Simulation summary

Crystal & Functional & Shortest bond from adsorbate C to surface Rh [Å] & Shortest bond from adsorbate H to surface Rh [Å] & Longest C-C bond length within the adsorbate [Å] & C-H bond length within the adsorbate [Å] \\
\hline
CpH/Rh(100) & rev-vdW-DF2 & 2.12 & 1.89 & 1.52 & 1.15 \\